PBEsol on HSE06 geometries gives the S–C complex (S_C–C_Si) in 4H-silicon carbide in P6_3mc (4H polytype, charge +1, spin 1/2, on the hexagonal site of C and the quasi-cubic site of Si, about Cs symmetry, nucleus: C with 4 Si at 1.88 to 1.90 Å, 4.38 Å from the atom with the most spin) an isotropic ¹³C hyperfine coupling a of 18.7 MHz, an axial ¹³C hyperfine coupling b (A∥ = a + 2b) of 1.50 MHz and a net spin on the atom (in its Voronoi cell) of 0.016 electrons.